C in Fd-3m, B_C–Mg_C pair, charge 0, spin 1/2, about Cs symmetry, nucleus: C with 4 C at 1.48 to 1.55 Å, 1.48 Å from the atom with the most spin
functional: hybrid DFT (HSE06)
principal ¹³C hyperfine coupling constant of smallest magnitude: -14.5 MHz
middle principal component of the carbon-13 HFC tensor (ordered by magnitude): -17.9 MHz
largest-magnitude principal value of the ¹³C hyperfine tensor: -19.6 MHz
part of the ¹³C hyperfine constant a_iso due to core-electron spin polarization: 1.02 MHz